First-principles data

HSE06 gives MgTlInZnF6 in #216 a mixing energy relative to MgTl2ZnF6 and MgIn2ZnF6 in the Fm-3m structure of -0.079 meV/atom.